formula; space group; functional; remark; NaLi3Be2S4–NaLi3Be2Te4 mixing energy (Cm endmembers as reference) [meV atom⁻¹]
ordered Na0.5Li1.5BeTe1.5S0.5; Cm; PET-MAD-S 1.6 (machine-learned potential); doubtful: the cell and its end members may not have kept one structure; 12.65
NaLi3Be2Te2S2; Cm; PET-MAD-S 1.6 (machine-learned potential); doubtful: the cell and its end members may not have kept one structure; 20.11